- 4H-SiC with SiO2 films on its polar faces, Si atom (bonded to 1 N at 1.78 Å and 3 C at 1.91 to 1.94 Å; bonded to the added N; 1.3 Å into the 4H-SiC from the interface at the C face (000-1) of 4H-SiC) at a C dangling bond (backed by three Si) with N in place of the C (charge 0; 0.9 Å into the 4H-SiC from the interface at the C face (000-1) of 4H-SiC) in a stack: PBEsol ΔSCF on HSE06 geometries (remark: atoms' shifts narrowly missed their lab check; one small model of the interface; the frozen core made Si's shifts 12% too large in test molecules) Si 2p binding energy shift with respect to the average in the interior of defect-free 4H-SiC 0.72 eV, initial-state (IS) core-level shift ΔEIS of Si 2p, with the mean binding energy inside defect-free 4H-SiC taken as zero 0.58 eV, screening term in ΔEB(Si 2p), with the mean line inside the defect-free 4H-SiC taken as zero 0.14 eV